| Compound | Space group | System | Functional | Remark | Result |
|---|---|---|---|---|---|
| LuF3 | #165 | [0001] axis strained uniaxially by +2.4% | PBEsol | - | directionally averaged hole effective mass (harmonic mean) 2.916 m0; applied uniaxial stress (σ > 0 for tension) 4.838 GPa |
| Rb2HgF4 | #139 | under 0.5 GPa | PBEsol | - | directionally averaged hole effective mass (harmonic mean) 0.820 m0 |
| YInN2 | P4/nmm | - | PBEsol | - | directionally averaged hole effective mass (harmonic mean) 0.711 m0 |
| Ti3Pt3Ge2Si | #20 | - | r²SCAN | - | directionally averaged hole effective mass (harmonic mean) 0.637 m0 |
| YSc2AlN4 | #8 | (100) plane strained biaxially by +0.75% | PBEsol | doubtful: the gap is so narrow that the bands may be inverted | directionally averaged hole effective mass (harmonic mean) 0.449 m0 |
| cubic RbPbI3 | Pm-3m | - | PBE | - | directionally averaged hole effective mass (harmonic mean) 0.154 m0; VRH shear modulus G 6.16 GPa; Young's modulus (Voigt–Reuss–Hill average) 16.24 GPa; C11 35.52 GPa; C12 4.50 GPa |
| BiSb3Se3Te3 | - | sheet, -1.2% biaxial strain in its plane | PBEsol | - | directionally averaged hole effective mass (harmonic mean) 0.225 m0; E_strain 2.568 meV/atom; mean in-plane stress (σxx + σyy)/2 (negative in compression) -1.040 N/m |
| TiSn3O8 | #3 | - | PBE | doubtful | directionally averaged hole effective mass (harmonic mean) 3.891 m0 |
| Ta3VO10 | Amm2 | - | PBE | doubtful | directionally averaged hole effective mass (harmonic mean) 7.369 m0 |
| BaPbZr2O6 | #25 | (100) plane strained biaxially by -1.5% | PBEsol | doubtful | directionally averaged hole effective mass (harmonic mean) 1.659 m0 |
| HfGeSi2O8 | #12 | - | PBEsol | - | directionally averaged hole effective mass (harmonic mean) 1.465 m0 |
| Na2CO3 | C2/m | -1.5% biaxial strain in the (001) plane | r²SCAN | doubtful | directionally averaged hole effective mass (harmonic mean) 2.801 m0 |
| Sr2HfTiO6 | #123 | under 12 GPa | LDA | doubtful | directionally averaged hole effective mass (harmonic mean) 1.141 m0 |
| GeSi2N4 | #9 | (001) plane strained biaxially by -1% | PBE | doubtful | directionally averaged hole effective mass (harmonic mean) 1.348 m0 |
| NaAgCl2 | #164 | - | PBE | doubtful | directionally averaged hole effective mass (harmonic mean) 1.542 m0 |
| Mg4S3Te | #6 | - | PW91 | - | directionally averaged hole effective mass (harmonic mean) 0.671 m0 |
| SnWO5 | Cm | at 5 GPa | r²SCAN | - | directionally averaged hole effective mass (harmonic mean) 5.132 m0 |
| Pb3CdSe4 | #12 | (100) plane strained biaxially by +3% | PBE | doubtful | directionally averaged hole effective mass (harmonic mean) 0.276 m0 |
| GeSiO4 | #173 | - | r²SCAN | - | directionally averaged hole effective mass (harmonic mean) 2.132 m0 |
| Sc3InN4 | #166 | -3% biaxial strain in (0001), no Poisson relaxation | LAK | - | directionally averaged hole effective mass (harmonic mean) 0.413 m0 |
| Hf3TiO8 | #25 | - | PBE | - | directionally averaged hole effective mass (harmonic mean) 1.574 m0 |
| Sc4GaN5 | #166 | - | SCAN | - | directionally averaged hole effective mass (harmonic mean) 0.642 m0 |
| Ga3AlO6 | Cm | +0.8% uniaxial strain along [010] | PBEsol+D3 | doubtful | directionally averaged hole effective mass (harmonic mean) 3.572 m0 |
| antifluorite Li2O | - | under 4.5 GPa | GLLB-SC | - | directionally averaged hole effective mass (harmonic mean) 1.656 m0 |
| La2Lu2N3F3 | Pm | - | PBEsol | - | directionally averaged hole effective mass (harmonic mean) 1.142 m0 |
| CdZnTe2 | #8 | +3% biaxial strain in (001), no Poisson relaxation | r²SCAN | - | directionally averaged hole effective mass (harmonic mean) 0.255 m0; average in-plane normal stress (+ tensile, − compressive) 2.580 GPa |
| BaCaTiSnO6 | #82 | - | PBEsol | doubtful | directionally averaged hole effective mass (harmonic mean) 2.668 m0 |
| Rh2O3(II)-type Ga2O3 | - | (001) plane strained biaxially by +2.4% | PBE | doubtful | directionally averaged hole effective mass (harmonic mean) 1.369 m0 |
| PbSnO2 | #28 | - | LDA | - | directionally averaged hole effective mass (harmonic mean) 1.194 m0 |
| AuAlF4 | #65 | - | r2SCAN+D3(BJ) | doubtful | directionally averaged hole effective mass (harmonic mean) 1.688 m0 |
| TiSi2O6 | #5 | - | PBEsol | - | directionally averaged hole effective mass (harmonic mean) 2.721 m0 |
| Sr2HfSnO6 | #87 | - | revTPSS | doubtful | directionally averaged hole effective mass (harmonic mean) 1.964 m0 |